{"formula": "clean Mo(110) compared with amorphous Ta2O5 with an OH density of 4.7 nm⁻²", "case": "initial uptake of MoO2Cl2 after the inhibitor pyridine (100 Pa; a full layer wherever it stays), precursor pressure of 10 Pa", "xc": "transition-state theory on rev-vdW-DF2//r2SCAN+rVV10 (no better than guessing on published processes)", "remark": "this method missed its lab check on sticking probabilities; first steps on ideal surfaces, not a film's selectivity; one patch of a glass that a learned potential made; the slab has a lower form; this approach missed its lab check on selectivity; uptake on Mo(110) is rough; uptake on Ta2O5 may be too high", "log10 of the uptake rate on Mo(110) over that on Ta2O5 (250 °C)": -2.4, "log10 of the uptake rate on Mo(110) over that on Ta2O5 (400 °C)": -2.9, "log10 of the uptake rate on Mo(110) over that on Ta2O5 (550 °C)": -2.9}